AlSc₂H₂ (I4/mmm), (1 0 1) surface by r2SCAN => γ_surf 1.41 J/m²